Calculated properties

According to DFT-PBEsol, the (11-20) face of AlB2-type hafnium diboride (6.3 Å thick layer) has a DOS near EF (about ±0.2 eV) of 0.365 states/eV per atom.
According to DFT (LDA), ZrTeS2 (Pm) has a DOS near EF (about ±0.4 eV) of 0.169 states/eV per atom and a formation energy referenced to the P21/m phases of ZrS₃ and ZrTe₃ of 78.61 meV per atom.
According to PET-OMat-S (machine-learned potential), Ni₃Cu₄ (R3m) has a shear modulus (VRH average) of 69.74 GPa, a modulus of elasticity (Hill average) of 183.9 GPa, a single-crystal elastic constant C11 of 292.8 GPa, a single-crystal elastic constant C12 of 119.5 GPa, a single-crystal elastic constant C13 of 99.24 GPa and a single-crystal elastic constant C33 of 301.8 GPa.
At the DFT-PBEsol level, a neutral Pd vacancy (site 2 of 4) in Hf2MnPd9 (P4/mmm) (24-atom cell) shows a DOS near EF (about ±0.4 eV) of 0.450 states/eV per atom, a spin polarisation near the Fermi level of 15.71 %, a cell spin magnetic moment of 8.569 μ_B and a maximum site-projected spin moment of 4.053 μ_B.